Compound  Symmetry  Method  Remark  Magnetic moment [μB/atom]
orthorhombic thulium iron germanide Tm$_3$Fe$_4$Ge$_4$  Immm, no. 71  DFT (r2SCAN)  4f moments left out  0.00
monoclinic barium hafnium oxide BaHf$_2$O$_5$  C2/m, no. 12  DFT (r2SCAN)  -  0.00
monoclinic cobalt nickel germanide CoNi$_2$Ge$_2$  P2$_1$/m, no. 11  DFT (r2SCAN)  the magnetic order is undecided  0.36
orthorhombic intermetallic TiGaSn  Fddd, no. 70  DFT (r2SCAN)  the magnetic order is undecided  0.26
IrMoO6  Pn-3  r²SCAN+U  -  0.00
monoclinic nickel molybdenum selenide Ni$_2$MoSe$_5$  C2/m, no. 12  r²SCAN+rVV10  -  0.00
AgAlSiS4  I-4  DFT (r2SCAN)  -  0.00
MgMn3CoNi3  R-3m  DFT (r2SCAN)  -  1.75
trigonal intermetallic Nb$_4$Mn$_6$NiBe  P$\bar{3}$m1, no. 164  DFT (PBEsol)  -  0.00
trigonal sodium copper cobalt selenide NaCuCoSe$_2$  P3m1, no. 156  DFT (r2SCAN)  -  0.00
tetragonal intermetallic YPt$_4$In$_2$  I4/mmm, no. 139  DFT (r2SCAN)  -  0.00
triclinic K$_8$MnGa$_4$Al$_3$O$_{16}$(OH)$_4$  P1, no. 1  DFT (r2SCAN)  -  0.00
orthorhombic indium tungsten nitride In$_2$WN$_4$  Pmma, no. 51  DFT (r2SCAN)  -  0.00
monoclinic zinc beryllium selenide ZnBe$_2$Se$_3$  Cc, no. 9  r²SCAN+rVV10  -  0.00
ScIn3S6  Pm  r²SCAN+rVV10  -  0.00
TiMoF8  Cmmm  r²SCAN+U+rVV10  -  0.00